{"formula": "Al3 As8 Ga2 In3", "sg": "Cm, no. 8", "case": "neutral aluminum on the indium site (Al_In) (site 2 of 3), 48-atom cell, from the pure elements", "xc": "r²SCAN+rVV10", "remark": "doubtful: it includes the strain energy of another functional's geometry", "formation energy [eV]": -0.61}
{"formula": "Al2 Ga1 P3", "sg": "P3m1, no. 156", "case": "neutral phosphorus vacancy defect (Vac_P) (next to 1 Al and 3 Ga), 24-atom cell, from the pure elements", "xc": "DFT-PBEsol", "remark": "doubtful", "formation energy [eV]": 3.29}
{"formula": "Pd1 Zn3", "sg": "C2/m, no. 12", "case": "neutral nitrogen interstitial (N_i), 32-atom cell, Pd-rich", "xc": "GAM", "remark": "doubtful: it includes the strain energy of another functional's geometry", "formation energy [eV]": 3.43}
{"formula": "Cd3 S5 Se3 Zn5", "sg": "P1, no. 1", "case": "neutral selenium vacancy defect (Vac_Se) (next to 4 Zn), 32-atom cell, from the pure elements", "xc": "PET-MAD-S 1.6 (machine-learned potential)", "formation energy [eV]": 4.14}
{"formula": "Sc4RuCu2Ga", "sg": "R-3m", "case": "neutral Ga-on-Sc antisite (next to 4 Cu, 1 Ga, 3 Ru and 6 Sc), 32-atom cell, from the pure elements", "xc": "DFT-r2SCAN", "formation energy [eV]": 0.61}
{"formula": "Mg4 Ni1 Rh1", "sg": "P4/mmm, no. 123", "case": "neutral rhodium vacancy defect (Vac_Rh), 24-atom cell, from the pure elements", "xc": "DFT-PBEsol", "formation energy [eV]": 1.41}
{"formula": "Bi2 S2 Se1", "case": "neutral bismuth on the sulfur site (Bi_S) in a sheet, 35-atom cell, from the pure elements", "xc": "DFT-PBEsol", "formation energy [eV]": 1.65}
{"formula": "La5 Si2 Te1", "sg": "Fmmm, no. 69", "case": "neutral lanthanum vacancy defect (Vac_La) (site 2 of 3), 32-atom cell, from the pure elements", "xc": "PET-MAD-S 1.6 (machine-learned potential)", "remark": "doubtful: this method may have relaxed the cell to another structure than the given one", "formation energy [eV]": 1.82}
{"formula": "V1 W1", "sg": "Pm-3m, no. 221", "case": "neutral tungsten vacancy defect (Va_W), 32-atom cell, W-rich", "xc": "WC", "remark": "doubtful: it includes the strain energy of another functional's geometry", "formation energy [eV]": 3.98}
{"formula": "C2 Cr1 O6 Tl1", "sg": "R-3, no. 148", "case": "neutral carbon vacancy defect (Vac_C), 30-atom cell, from the pure elements", "xc": "r²SCAN+rVV10", "formation energy [eV]": 5.68}
{"formula": "Ge1 Se1 Te1", "sg": "C2, no. 5", "case": "neutral tellurium on the selenium site (Te_Se), 36-atom cell, from the pure elements", "xc": "DFT-HSE06", "remark": "doubtful: it includes the strain energy of another functional's geometry", "formation energy [eV]": 0.51}
{"formula": "Hf1 Pd6 Ta1", "sg": "P63/mmc, no. 194", "case": "neutral tantalum vacancy defect (Vac_Ta), 48-atom cell, from the pure elements", "xc": "DFT-PBEsol", "formation energy [eV]": 1.53}
{"formula": "HfZr2TiS8", "sg": "Cm", "case": "neutral S vacancy (site 6 of 8), 24-atom cell, from the pure elements", "xc": "r²SCAN+D3(BJ)", "formation energy [eV]": 4.13}
{"formula": "Cd1 Cl6 Na2 Sn1", "sg": "R3, no. 146", "case": "neutral cadmium on the sodium site (Cd_Na) (site 2 of 2), 30-atom cell, from the pure elements", "xc": "MS0", "remark": "doubtful: it includes the strain energy of another functional's geometry", "formation energy [eV]": 3.57}
{"formula": "NaSr2LaS4", "sg": "P2/m", "case": "neutral Sr vacancy (site 1 of 2), 32-atom cell, from the pure elements", "xc": "DFT-HSE06", "remark": "doubtful: it includes the strain energy of another functional's geometry", "formation energy [eV]": 7.79}
{"formula": "ZnCN2 (zinc cyanamide)", "sg": "R-3m, no. 166", "case": "neutral fluorine interstitial (F_i), 32-atom cell, from the pure elements", "xc": "DFT-PBEsol", "remark": "doubtful", "formation energy [eV]": 0.61}
{"formula": "C2 Si1 Sn1 Zr4", "sg": "P-6m2, no. 187", "case": "neutral carbon vacancy defect (Vac_C), 32-atom cell, from the pure elements", "xc": "DFT-PBEsol", "formation energy [eV]": 3.08}
{"formula": "Cd1 Mg1 Se4 Zn2", "sg": "P3m1, no. 156", "case": "neutral cadmium on the magnesium site (Cd_Mg), 32-atom cell, from the pure elements", "xc": "DFT-PBEsol", "formation energy [eV]": 1.32}
{"formula": "P2 Ru3", "sg": "P-3m1, no. 164", "case": "neutral ruthenium on the phosphorus site (Ru_P), 30-atom cell, P-rich", "xc": "GAM", "remark": "doubtful: it includes the strain energy of another functional's geometry", "formation energy [eV]": 5.02}
{"formula": "Ca7Sn2GeN2", "sg": "Cmmm", "case": "neutral Ca vacancy (site 2 of 4), 24-atom cell, from the pure elements", "xc": "MS1", "remark": "doubtful: it includes the strain energy of another functional's geometry", "formation energy [eV]": 2.58}
{"formula": "Zr2PbC MAX phase", "case": "neutral zirconium on the lead site (Zr_Pb), 32-atom cell, from the pure elements", "xc": "r²SCAN+SOC", "remark": "doubtful: it includes the strain energy of another functional's geometry", "formation energy [eV]": 1.49}
{"formula": "Zr3GeO8", "sg": "I-42m", "case": "neutral Li interstitial, 24-atom cell, from the pure elements", "xc": "r²SCAN-L", "remark": "doubtful: it includes the strain energy of another functional's geometry", "formation energy [eV]": 1.58}
{"formula": "Al1 Mn1 Sc1", "sg": "Imma, no. 74", "case": "neutral manganese on the aluminum site (Mn_Al), 36-atom cell, from the pure elements", "xc": "r²SCAN+rVV10", "remark": "doubtful: it includes the strain energy of another functional's geometry", "formation energy [eV]": -4.09}
{"formula": "Cd2ZnSSe2", "sg": "P3m1", "case": "neutral Cd vacancy (site 2 of 4), 36-atom cell, from the pure elements", "xc": "DFT-r2SCAN", "formation energy [eV]": 4.36}